Calculated properties

Hf3Zr2S5Se5 in P3m1, neutral S-on-Se antisite (site 1 of 5), 45-atom cell / r2SCAN+D3(BJ) / computed widest gap near the Fermi level 0.880 eV / computed gap between filled and empty levels 0.880 eV
triclinic W2La2O9, Ba replacing La (BaLa) (site 2 of 2), 1 in 4 / r2SCAN / computed widest gap near the Fermi level 2.756 eV / computed gap between filled and empty levels 0.764 eV
BaSi4O9 in P-6c2, Mn substituting for Si (6-fold site), 1 in 8 / HSE06 / computed widest gap near the Fermi level 4.148 eV / computed gap between filled and empty levels 4.148 eV / net spin moment of the cell 3 μB / largest spin moment on one atom 2.715 μB
Cs3CdCl5 (cesium cadmium chloride) in I4/mcm, No. 140, neutral Cs vacancy defect (VCs) (8-fold site), 36-atom cell / HSE06 / computed widest gap near the Fermi level 4.071 eV / net spin moment of the cell 1 μB / largest spin moment on one atom 0.347 μB
K2YScTe4 (potassium yttrium scandium telluride) in P2/m, No. 10 / HSE06 / computed widest gap near the Fermi level 1.795 eV / computed gap between filled and empty levels 1.795 eV
RbGd2CuS4 (rubidium gadolinium copper sulfide) in Cmcm, No. 63, Lu replacing Gd (LuGd), 12.5% Lu / HSE06 / computed widest gap near the Fermi level 1.633 eV / computed gap between filled and empty levels 1.633 eV / net spin moment of the cell 49 μB / largest spin moment on one atom 7.008 μB
WO3 in P63/mcm, S substituting for O (next to 1 W), 1 in 18 / PBEsol / computed widest gap near the Fermi level 0.910 eV / computed gap between filled and empty levels 0.910 eV [observed: undoped WO3 (phase not stated): band gap = 2.8 eV (indirect, approximate)]
ZnWO4 (zinc tungsten oxide) in P2/c, No. 13, Cd replacing Zn (CdZn), 1 in 4 / DD-RSH-CAM / computed widest gap near the Fermi level 5.591 eV / computed gap between filled and empty levels 5.591 eV